First-principles data

Within r2SCAN, D019 WCo<sub>3</sub> (uniaxial strain ∥ [0001]: -3%) is found to have a magnetization M of 0.29 μB/atom.